Computed values

With r²SCAN on HSE06 geometries, we obtain for a defect pair of a boron substitutional on carbon and an aluminum substitutional on silicon (BC–AlSi) in 4H-SiC (4H polytype, charge -1, spin 1/2, on the hexagonal site of Si and the quasi-cubic site of C, about Cs symmetry, nucleus: C with 3 Si at 1.85 Å and 1 Al at 1.96 Å, 3.29 Å from the atom with the most spin) (remark: in a test radical the isotropic part was over 25% off the all-electron value) an isotropic ¹³C hyperfine coupling constant of 11.7 MHz and a dipolar part of the ¹³C hyperfine interaction, (A∥ − A_iso)/2 of 3.58 MHz. Calculations on substitutional ruthenium (RuC) in cubic diamond (C) (charge -1, spin 1/2, about C3v symmetry, nucleus: C with 4 C at 1.52 to 1.55 Å, 4.03 Å from the atom with the most spin, mean of 3 alike) with DFT-HSE06 yield an isotropic ¹³C hyperfine coupling constant of 17.9 MHz, a dipolar part of the ¹³C hyperfine interaction, (A∥ − A_iso)/2 of 1.18 MHz, a Voronoi spin population of the atom of 0.010 electrons, a local s-channel spin population (PAW-sphere projection) of 0.002 electrons and a local p-channel spin population (PAW-sphere projection) of 0.005 electrons.